DFT results

tetragonal terbium phosphate by PBEsol → ε<sub>s</sub> 8.9 [experiment: static permittivity = 8.5 (ceramic, microwave frequency)]
L12 Mn<sub>3</sub>Ir [Pm-3m] by optB86b-vdW → atomic volume 12.2 Å3/atom
BaV2O5(SeO3) [Pnma] by r²SCANh → heat of formation -2.33 eV/atom
tetragonal WOCl<sub>4</sub> (tungsten oxytetrachloride) [I4] by MS2 → heat of formation -1.23 eV/atom [experiment: formation enthalpy = -671.1 kJ/mol (298.15 K)]